Calculations on the (210) surface plane of Fe8Ga (#139) with r²SCAN yield a surface energy σ of 2.32 J/m^2.
Calculations on the (100) surface plane of hafnium monophosphide (#225) with r²SCAN yield a surface energy σ of 0.80 J/m^2.
With r²SCAN, we obtain for the (210) surface of Hg4BeS5 (I-4) (remark: perhaps lowered by a distortion) a surface energy σ of 0.28 J/m^2.
With r²SCAN, we obtain for the (021) surface plane of TiW2Ge6 (#21) a surface energy σ of 1.25 J/m^2.